DFT results

CuTi₆N₄ [R3̄m]; DFT (r2SCAN); mass per unit volume: 5.44 g/cm3; signed distance to the hull of all other phases (positive above): 55 meV atom⁻¹; E_coh: 6.12 eV atom⁻¹; DOS at the Fermi level: 0.51 per eV per atom
Ba₂Ag₂Te₃ [C2/m]; DFT (r2SCAN); mass per unit volume: 6.12 g/cm3; signed distance to the hull of all other phases (positive above): 32 meV atom⁻¹; E_coh: 3.61 eV atom⁻¹
Ba2Sn [Pnma]; DFT (r2SCAN); mass per unit volume: 4.90 g/cm3; signed distance to the hull of all other phases (positive above): -64 meV atom⁻¹; E_coh: 3.21 eV atom⁻¹
Mn2Zn5 [C2/c]; DFT (r2SCAN); mass per unit volume: 7.33 g/cm3; signed distance to the hull of all other phases (positive above): 41 meV atom⁻¹; E_coh: 2.03 eV atom⁻¹; DOS at the Fermi level: 0.39 per eV per atom
ZrNi₅Zn₇ [Imm2]; DFT (r2SCAN); mass per unit volume: 8.24 g/cm3; signed distance to the hull of all other phases (positive above): 32 meV atom⁻¹; E_coh: 3.28 eV atom⁻¹; DOS at the Fermi level: 0.54 per eV per atom
LiIr [P6̄m2]; DFT (r2SCAN); mass per unit volume: 12.48 g/cm3; signed distance to the hull of all other phases (positive above): 24 meV atom⁻¹; E_coh: 4.61 eV atom⁻¹; DOS at the Fermi level: 0.54 per eV per atom
SnSbTe₃ [R3̄]; r2SCAN+rVV10; mass per unit volume: 5.95 g/cm3; signed distance to the hull of all other phases (positive above): 58 meV atom⁻¹; E_coh: 2.85 eV atom⁻¹
Cu₂HgO₄ [P1̄]; r2SCAN+rVV10; mass per unit volume: 7.31 g/cm3; signed distance to the hull of all other phases (positive above): 103 meV atom⁻¹; E_coh: 3.43 eV atom⁻¹